Simulation summary

When the FeTi2Si2(100) surface (space group No. 127) (9.0 Å film) is calculated with r2SCAN+rVV10 (remark: doubtful), the average DOS within approximately ±0.2 eV of the Fermi level is 0.610 states/eV per atom, the electron spin polarization in an energy window around EF is -9.39 % and the max. atomic spin moment ms is 2.594 μ_B. We ran r²SCAN on the CoNi2Cu(100) surface (space group No. 139) (7.0 Å film) and found that its work function φ is 4.7 eV. We ran LDA on YSc2In3N6 (space group No. 8) (remark: doubtful: it includes the strain energy of another functional's geometry) and found that its formation energy per atom is -1.1 eV atom⁻¹. We ran PBEsol on Te_i^{0} in Y10Sn3Te3 (space group No. 189) (32-atom cell) and found that its average DOS within approximately ±0.4 eV of the Fermi level is 0.756 states/eV per atom. We ran r2SCAN+rVV10 on the (11-20) surface of Ga2PSb (space group P3m1) (4.1 Å film) and found that its E_vac − E_CBM is 3.8 eV. We ran r2SCAN-L on MgHf2O5 (space group No. 63) (remark: doubtful: it includes the strain energy of another functional's geometry) and found that its formation energy per atom is -3.5 eV atom⁻¹. We ran PBEsol+DMFT on the MnN(110) surface (space group No. 87) (15.8 Å film) and found that its calculated band-gap energy is 0.0 eV. When Ag3Cu2Al3 (space group No. 160) is calculated with PBEsol, the average DOS within approximately ±0.2 eV of the Fermi level is 0.290 states/eV per atom, the shear modulus (VRH average) is 41.09 GPa, the VRH-averaged elastic modulus E is 109.9 GPa, the C11 is 171.2 GPa, the C12 is 83.49 GPa and the C13 is 84.70 GPa. We ran r2SCAN+D3(BJ) on H_O (2-fold site) in KN2O2SF5 (space group No. 11) (1 in 8) and found that its total spin moment per cell is 1 μ_B and its max. atomic spin moment ms is 0.316 μ_B. When a thin (001)-oriented layer of SrPd5Bi2 (about 12 Å thick (on the ordered crystal's own axes), with Pb for the outermost Bi) is calculated with HSE06, the average DOS within approximately ±0.2 eV of the Fermi level is 0.630 states/eV per atom. We ran r²SCAN on Ge_Cu in CaCu2O3 (space group No. 59) (1 in 16) and found that its average DOS within approximately ±0.4 eV of the Fermi level is 0.291 states/eV per atom. When the AgTl3Te2(010) surface (space group No. 14) (11.1 Å film) is calculated with PBEsol, the surface formation energy is 0.3 J/m².